Simulation summary

At the r²SCAN level, Ag3Tl3Te4Se2 in C2/m shows a volume of 26.8 Å³/atom.